Calculated properties

According to r2SCAN+rVV10, TiI4 adsorbed on a full inhibitor layer of (dimethylamino)trimethylsilane (bound by SiMe3(NMe2) + H* → SiC3H9* + C2H7N; 0.7 per nm²) on methylated amorphous SiO<sub>2</sub> with 2.8 Si-CH<sub>3</sub>/nm² and 1.4 OH/nm² (model of SiOCH) (1.45 nm² cell) (remark: one patch of a glass that a learned potential made; the slab may have a lower form) has a shortest distance from the molecule's I to the surface's Si of 3.98 Å, a vertical distance of the precursor's Ti above the undisturbed layer's highest heavy atom of -0.3 Å and a net Bader charge of the adsorbed molecule of 0.06 e.